rev-vdW-DF2 gives a single O adatom on bare RuAl(110) (remark: not checked against measurements) an adatom adsorption energy E_ads (gas-phase atom as zero, negative if bound) of -6.251 eV.
RPBE//rev-vdW-DF2 gives the step N2H4* + I* → NH2NH* + HI* on Mo(110) with a preadsorbed I coverage of 5.3 nm⁻² (1.12 nm² cell) (remark: the layer rearranges into a higher form than its reference, and a lower one may exist; the barrier may be too high, as the path starts above the reactants' lowest state) an activation barrier with respect to the separately adsorbed reactants of 1.30 eV.
PBEsol + harmonic transition-state theory on rescaled r2SCAN geometries and vibrations predicts that Cl migration by the interstitial mechanism in W2C (space group P-31m) (in the fastest direction, within the (001) plane, under 1 bar of Cl2, as if the solution stayed dilute and no compound formed) (remark: not checked against measurements; reaching this path from the most stable site may cost more) has a base-10 logarithm of the permeability in atoms per meter per second at 100 °C of -65.9, a base-10 logarithm of the permeability in atoms per meter per second at 400 °C of -29.0 and a base-10 logarithm of the permeability in atoms per meter per second at 800 °C of -11.8.
HSE06-D3(BJ)//r2SCAN+rVV10 gives the reaction Sn (second layer) + Ge (top layer) → Sn (top layer) + Ge (second layer) (direct exchange between the top two layers; the two bonded atoms swap places directly, with no adatom or vacancy to help) on Cl-covered Ge(001)-2×1 (2.56 nm² cell) (remark: not checked against measurements; a structure isn't fully relaxed; its electronic state is in doubt) an activation energy Ea of 2.54 eV and an energy barrier of the reverse step of 2.74 eV.
transition-state theory on rev-vdW-DF2 on r2SCAN+rVV10 geometries gives one O2 molecule on free-standing graphene with a six-atom hole (one ring) whose 6 rim atoms each carry one H (remark: not checked against measurements; the gas may also react with the sheet; rough, by a factor of ten or more; no tunnelling) a log10 of the permeation rate per pore in s⁻¹ from the gas at 1 bar and 25 °C of -11.2 and a log10 of the permeation rate per pore in s⁻¹ from the gas at 1 bar and 400 °C of -2.3.
HSE06 on r2SCAN geometries predicts that an O atom (bonded to 3 In and 1 Zn; 3.93 Å from the defect) at an O vacancy with one H 2.3 Å away (charge -1; as H on metal; the missing O was bonded to 1 In, 2 Ga and 1 Zn; the metals nearest to the vacant site are Ga at 1.6 Å, In at 1.7 Å, Ga at 2.5 Å, Zn at 2.6 Å and In at 3.7 Å) in amorphous 1:2:1 indium-gallium-zinc oxide (remark: such values missed their lab check; a learned potential made the glass; metals trap two of the electrons, and in HSE06 such forms are almost never as stable as charge +1) has a nuclear quadrupole coupling constant C_Q of ¹⁷O of -2.40 MHz.
a mean-field microkinetic model on optB88-vdW//rev-vdW-DF2 (worse than guessing on published processes) gives thermal ALD of TaN on N-terminated ε-TaN(10-11) from TaBr5, then (CH3)3CNH2 (doses: 10 Pa for 2 s then 100 Pa for 10 s, with 5 s purges) (remark: this model missed its lab check; the model lacks some of a nitride's states, so a lack of growth may be false; no growth of TaN, with solid C favoured; that may be false, as this functional puts deposition too far uphill; not yet steady) a net growth per cycle of nitrogen at a deposition temperature of 300 °C of 0.00 atoms/nm² and a net growth per cycle of tantalum at a deposition temperature of 300 °C of -0.0080 atoms/nm².
LAK on r2SCAN geometries gives an O atom (bonded to 4 In at 2.05 to 2.28 Å) in In2O3 in the amorphous phase (defect-free, quenched sample 5) (remark: such values missed their lab check; a learned potential made the glass) a nuclear quadrupole coupling constant C_Q of ¹⁷O of 2.36 MHz.